Calculated properties

Formula; Symmetry; Case; experiment; Method; Remark; Result
VCrB4; Immm; -; -; LAK; doubtful: it includes the strain energy of another functional's geometry; formation enthalpy -0.42 eV/atom
Fe2SbAsS2; P-1; -; -; DFT (PBEsol); -; cell volume per atom 15.0 Å³ per atom
HfTiGe2Si2; C2; -; -; PW91; doubtful: it includes the strain energy of another functional's geometry; formation enthalpy -0.41 eV/atom
CdZnSe2; R3m; (11-20) surface, 6.2 Å film; -; DFT (PBE); -; ionization energy 5.62 eV
WMoO₄(100); Cmmm, No. 65; 3.5 Å film; -; PW91; -; work function 5.69 eV
BaSrFe₄P₃Br₃; Amm2, No. 38; -; -; DFT (LDA); doubtful: it includes the strain energy of another functional's geometry; E_mix (ref. Ba₂Fe₄P₃Br₃ and Sr₂Fe₄P₃Br₃, both Amm2) -15.54 meV per atom
WMoS2Te2; Cm; sheet, 2 layers; -; PBE+D3(BJ); doubtful: the gap is so narrow that the bands may be crossed or inverted; computed E_gap 0.09 eV
Pt₃NiS₄(110); Pmmm, No. 47; 9.0 Å film; -; DFT (PBE); -; "average nearest-neighbor distance 2.236 Å; film thickness (nucleus to nucleus) 7.502 Å; shortest interatomic distance 2.102 Å"
Ga₂Al₃As₅; R3m, No. 160; -; -; rSCAN; -; computed E_gap 1.29 eV
Fe₃Ni₂(100); C2/m, No. 12; 17.4 Å film; -; DFT (PBEsol); -; "electronic DOS in a window of about ±0.2 eV centered on the Fermi energy 1.042 states/eV per atom; spin polarisation in the vicinity of the Fermi level -68.29 %; largest single-site spin moment (m_max) 2.756 μ_B"
zinc-blende BP(110); F4̄3m, No. 216; 4.8 Å film; -; hybrid DFT (HSE06); doubtful: the step to a band edge, which was taken from another method's bands, may not hold here; conduction band minimum below the vacuum level 5.88 eV
berndtite (SnS₂); P3̄m1, No. 164; isolated sheet, 4 layers; SnS2 (P-3m1): ionisation energy 6.44 eV (single crystal, 300 K, slight surface contamination, possible band bending, XPS); PBEsol+D3(BJ); -; ionization energy 6.43 eV
Ni₂GeSi(010); P2₁/m, No. 11; 5.1 Å film; -; DFT (PBE); -; surface energy 1.54 J/m^2
Co2NiSi6; C2/m; neutral H interstitial, 36-atom cell; -; DFT (PBE); -; electronic DOS in a window of about ±0.4 eV centered on the Fermi energy 0.215 states/eV per atom
r-BN; -; isolated sheet, 1 layer; BN (cubic, F-43m): electron affinity -0.3 eV; DFT (LDA); -; conduction band minimum below the vacuum level 1.49 eV
HfTiGeSi₃(100); C2, No. 5; 6.5 Å film; -; DFT (r2SCAN); -; surface energy 1.76 J/m^2